Simulation summary

compound  space group  case  theory  result
MgZnSe<sub>2</sub>  Cm  -2.4% uniaxial strain along [001]  HSE06@PBE  calculated minimum direct energy gap 2.766 eV
LiBa2V2Ge  Fddd  -  GGA-PBE  largest atomic spin magnetic moment 0.000 Bohr magnetons